Calculated properties

formula & space group & system & theory & result \\
\hline
titanium molybdenum tantalum telluride TiMo$_{2}$TaTe$_{8}$ & P-6m2 & - & vdW-DF3-opt1 & near-Fermi-level density of states (DOS, window half-width ≈ 0.4 eV) 0.434 states/eV per atom \\
Y2Zr2S7 & C2/m & - & HSE & calculated minimum vertical band gap 2.575 eV \\
niobium aluminum carbide Nb$_{5}$AlC$_{2}$ & P-6m2 & using the Zr$_{5}$AlC$_{2}$ cell parameters & GGA-PBEsol & near-Fermi-level density of states (DOS, window half-width ≈ 0.2 eV) 0.857 states/eV per atom \\
cesium copper iridium chloride CsCuIrCl$_{6}$ & P312 & - & LDA & largest atomic spin magnetic moment 0.398 Bohr magnetons \\